{"formula": "the reaction CH3C(CH)CHC(C)CH2* + O* → CH3C(C)CHC(C)CH2* + OH* on Ru(10-15)", "xc": "RPBE//rev-vdW-DF2", "remark": "a much lower path may exist", "energy barrier measured from the isolated adsorbed reactants [eV]": 2.30}
{"formula": "MoO2(C2H5)I* + H* → MoO2I* + C2H6* step on the (110) surface of Mo", "xc": "optB88-vdW//rev-vdW-DF2", "remark": "the same calculation in rev-vdW-DF2 missed its lab check; only an estimate, as no saddle converged", "energy barrier measured from the isolated adsorbed reactants [eV]": 0.85}